Computed values

MnFePtNi9 (Amm2, #38), +3% uniaxial strain along [100] by DFT-PBEsol => volume 11.2 Å3/atom